Task: estimate the DFT (r2SCAN) result for Ti₂AlB₂ in Cmmm.
Answer: shear modulus 159 GPa and Young's modulus 368 GPa

Task: estimate the DFT (r2SCAN) result for In3AlN4 in Pmn21.
Answer: shear modulus 71 GPa and Young's modulus 185 GPa

Task: estimate the DFT (r2SCAN) result for LiPd₇ in Fm3̄m.
Answer: shear modulus 58 GPa and Young's modulus 156 GPa

Task: estimate the DFT (r2SCAN) result for Sc3Hf5N8 in R-3m.
Answer: shear modulus 187 GPa and Young's modulus 451 GPa